Simulation summary

| Compound | Symmetry | Functional | Result | measured |
|---|---|---|---|---|
| orthorhombic Cd2HgZnSe4 | Imm2, orthorhombic | HSE | calculated density 6.069 g cm⁻³; mean NN distance 2.568 Å; lattice parameter a 8.526 Å; b-axis lattice constant 8.554 Å; unit cell dimension c 12.11 Å | - |
| tetragonal calcium sulfate | I41/a, tetragonal | GGA-PBEsol | calculated density 3.338 g cm⁻³; mean NN distance 1.646 Å; lattice parameter a 4.843 Å; unit cell dimension c 11.55 Å; mean bond length between the S site and its 4 nearest neighbours 1.487 Å | CaSO4 (Cmcm): density = 3 g/cm³ (298 K) |
| cubic Ba2PtNiO6 | Fm-3m, cubic | GGA-PBEsol | calculated density 8.144 g cm⁻³; mean NN distance 2.152 Å; lattice parameter a 7.986 Å; mean bond length between the Ba site and its 9 nearest neighbours 2.823 Å | - |
| monoclinic Sn2NbVO8F2 | Cm, monoclinic | HSE | calculated density 4.023 g cm⁻³; mean NN distance 1.836 Å; lattice parameter a 9.000 Å; b-axis lattice constant 6.852 Å; unit cell dimension c 8.542 Å; ∠(a, c) of the conventional cell 120.9 ° | - |